Calculated properties

Sb4AsTe7 (space group P-3m1), phosphorus on the arsenic site (P_As), 1 in 4 by rVV10 -> lattice constant a 4.431 Å, lattice constant c 23.21 Å, mean distance from the doped site to its 6 nearest neighbours 2.965 Å, change in volume per atom -0.431 %
NbSn2S6, 2D sheet by GGA-PBEsol -> lattice constant a 3.529 Å, lattice constant b 19.29 Å, height between the outermost atoms 3.013 Å
half-Heusler HfRhAs by r²SCAN -> lattice constant a 6.044 Å
AgAuTe (space group C2/m), calcium on the silver site (Ca_Ag), 1 in 8 by GGA-PBEsol -> lattice constant a 7.423 Å, lattice constant b 5.764 Å, lattice constant c 6.615 Å, mean distance from the doped site to its 8 nearest neighbours 3.134 Å, change in volume per atom 0.806 %
corundum-type vanadium sesquioxide (space group R-3c) by r²SCAN -> lattice constant a 4.982 Å, lattice constant c 14.04 Å, density 4.949 g/cm³, mean distance to the nearest neighbour 1.973 Å, mean distance from V to its 6 nearest neighbours 2.021 Å; vs expt.: a = 4.95, c = 14 Å (corundum), density 4.87 g/cm³ (corundum, given as specific gravity)
Na3Ca3AlAs4 (space group P63mc) by r²SCAN -> lattice constant a 9.391 Å, lattice constant c 7.194 Å; vs expt.: a = 9.399, c = 7.21 Å (hexagonal)
Zr5Te6 (space group P-3m1), iodine on the tellurium site (I_Te) (site 1 of 3), 1 in 18 by r²SCAN -> lattice constant a 11.80 Å, lattice constant c 7.182 Å, mean distance from the doped site to its 5 nearest neighbours 3.015 Å, change in volume per atom 0.134 %
BaLa2ZnS5 (space group I4/mcm), yttrium on the lanthanum site (Y_La), 1 in 8 by GGA-PBEsol -> lattice constant a 7.844 Å, lattice constant c 13.50 Å, mean distance from the doped site to its 8 nearest neighbours 2.899 Å, change in volume per atom -0.982 %